DFT results

According to RPBE//rev-vdW-DF2, the reaction CH2NH2* → CH2* + NH2* on Al-terminated NiAl(100) (remark: not checked against measurements) has a reaction energy E_rxn, non-interacting separate adsorbates of -1.19 eV.